DFT results

We ran DFT-PBE on Zr2NbN3 in P-6m2, no. 187 and found that its atomic volume is 11.8 Å^3/atom.